First-principles data

## V_N–H complex near the pseudomorphic Al0.25Ga0.75N/GaN(0001) interface, 1.6 Å into the Al0.25Ga0.75N from interface 2, the N face, (000-1), of GaN against Al0.25Ga0.75N
HSE06 results
remark: one site in one model; the passivant doesn't stay bonded at the defect; not checked against measurements
binding energy (positive if bound) relative to interstitial H 5.0 Å into the Al0.25Ga0.75N (Fermi level at the VBM of GaN): 0.08 eV
binding energy (positive if bound) relative to interstitial H 5.0 Å into the Al0.25Ga0.75N (Fermi level at mid-gap of GaN): 0.97 eV